DFT results

PdSbTe in P213, (100) surface by RPBE -> DFT-RPBE adsorption energy E_ads of H 0.35 eV, DFT-RPBE adsorption energy E_ads of S 0.401 eV, RPBE adsorption energy difference E_ads(H) − E_ads(S) -0.05 eV
Ca7CoPt24O48 in Cmmm by r²SCAN -> ρ_calc 10.20 g/cc, energy above the convex hull of competing phases 6 meV per atom, atomization energy per atom 4.83 eV/atom
Pd5Ge in C2/m by r²SCAN -> bulk modulus K 170 GPa
CoOs7 in P-6m2 by r²SCAN -> net magnetization 0.0 μB per atom